formula, symmetry, method, result, experiment
monoclinic CoPuBr₆, #12, r²SCAN+U+rVV10, ΔEf -1.21 eV/atom, -
tetragonal Fe₂PdPt₄Cu, #99, r2SCAN, number of electrons in occupied 3d states per Cu atom 9.7; centre of gravity of the occupied Cu 3d states with respect to the Fermi energy -2.39 eV, -
tetragonal AgAuIn, #129, r2SCAN, Ag 4d contribution to N(EF) in states per eV per Ag atom 0.050; Au 5d contribution to N(EF) in states per eV per Au atom 0.10; In 5s contribution to N(EF) in states per eV per In atom 0.17; In 5p contribution to N(EF) in states per eV per In atom 0.42, -
orthorhombic CuZnPdO₄, #74, r²SCAN+U, atomic volume 10.9 Å3/atom, -
rhombohedral Sc₄NiPt₂Ag, #166, r2SCAN, product of resistivity and electron mean free path along the least favourable axis 12.2 ×10⁻¹⁶ Ω m², -
triclinic C₈H₁₈Cu₃N₁₂O₆S₂, #2, r²SCAN+rVV10, number of electrons in occupied 2p states per N atom 3.2; centre of gravity of the occupied N 2p states with respect to the top of the valence band -5.28 eV; number of electrons in occupied 1s states per H atom 0.6; centre of gravity of the occupied H 1s states with respect to the top of the valence band -5.53 eV; number of electrons in occupied 3p states per S atom 2.7; centre of gravity of the occupied S 3p states with respect to the top of the valence band -4.90 eV, -
AgSbS, Pnma, r²SCAN+rVV10, average Ag Bader charge 0.33 e; average Sb Bader charge 0.45 e; average S Bader charge -0.78 e, -
tetragonal La₂Ir₂AsPO₂, #99, r2SCAN, O 2p contribution to N(EF) in states per eV per O atom 0.033, -
triclinic C₆H₁₀N₂₀O₆, #2, r²SCAN+rVV10, number of electrons in occupied 2p states per C atom 2.0; centre of gravity of the occupied C 2p states with respect to the top of the valence band -6.46 eV; number of electrons in occupied 1s states per H atom 0.5; centre of gravity of the occupied H 1s states with respect to the top of the valence band -8.05 eV; number of electrons in occupied 2p states per O atom 4.4; centre of gravity of the occupied O 2p states with respect to the top of the valence band -3.93 eV, -
Nb8Sn2Ge, C2/m, r2SCAN, 450 nm reflectance 52 %; 550 nm reflectance 55 %; 633 nm reflectance 57 %; 650 nm reflectance 57 %, -
tetragonal Fr₃RhF₇, #127, r2SCAN, average Fr Bader charge 0.95 e; average Rh Bader charge 2.00 e; average F Bader charge -0.69 e, -
monoclinic Ca₈AgIn₂, #12, r2SCAN, ΔEf -0.32 eV/atom, -
CaMg2Cu4, I4/mcm, r2SCAN, ΔEf -0.07 eV/atom, -
trigonal CsCaPuBr₆, #163, HSE06, computed minimum direct energy gap 3.56 eV, -
hexagonal CaGaSn, #194, r2SCAN, 450 nm reflectance 58 %; 550 nm reflectance 58 %; 633 nm reflectance 58 %; 650 nm reflectance 59 %, -
Sc3Cu4Si4, Immm, r2SCAN, ratio of absorption cross-section to particle volume for a small sphere suspended in water at wavelengths of 400 to 700 nm 12 μm²/μm³; ratio of absorption cross-section to particle volume for a small sphere suspended in water at wavelengths of 700 to 1350 nm 4.9 μm²/μm³, -
hexagonal LaRh, #194, r2SCAN, interband ε2 at 0.5 eV 35; interband ε2 at 0.75 eV 26; interband ε2 at 1 eV 17; interband ε2 at 1.25 eV 18; interband ε2 at 1.5 eV 18; interband ε2 at 2 eV 16, -
tetragonal Pd₇SnP₂Te₂, #139, r2SCAN, ΔEf -0.45 eV/atom, -
orthorhombic Sc₆Rh₅Ga, #71, r2SCAN, atomic volume 16.9 Å3/atom, -
Na4Al3Si3O12Cl, P-43n, r2SCAN, E above hull 0.0 meV/atom; cohesive energy 5.72 eV/atom; density 2.31 g/cm³, density 2.35 g/cm³ (sodalite)
monoclinic Al₂Sn₂Se₅, #12, r²SCAN+rVV10, first-neighbor distance r(Al–Se) 2.29 Å; first-neighbor distance r(Sn–Se) 2.77 Å, -
cubic ZnSi₂₃, #223, r2SCAN, second-order elastic constant C11 145 GPa; second-order elastic constant C12 50.7 GPa; second-order elastic constant C44 53.5 GPa, -
K2MgMnCl6, R-3m, r²SCAN+U+rVV10, electron band mass 10.00 m₀, -
orthorhombic Y₆IrCu₂, #71, r2SCAN, N(EF) 0.83 per eV per atom, -